Calculated properties

Ba₂Ag₄InSn₃ (space group P4̄m2, No. 115)
functional: MS-B86bl
density of states within about 0.2 eV of the Fermi level: 0.458 states/eV per atom